compound, symmetry, case, theory, remark, isotropic ²⁷Al hyperfine coupling a [MHz], axial ²⁷Al hyperfine coupling b (A∥ = a + 2b) [MHz]
alpha-Al2O3, R-3c, "interstitial Ni, charge -1, spin 1/2, about C1 symmetry, nucleus: Al with 5 O at 1.83 to 2.07 Å and 1 Ni at 2.28 Å, 2.28 Å from the atom with the most spin", r2SCAN on HSE06 geometries, this charge is never the stable one; the isotropic part lacks core polarization, 379, 12.2
wurtzite aluminium nitride, P63mc, "B-vacancy pair (BAl–VN), charge +2, spin 1/2, about Cs symmetry, nucleus: Al with 4 N at 1.88 to 1.98 Å, 3.09 Å from the atom with the most spin", HSE06, the isotropic part lacks core polarization, 6.80, 0.35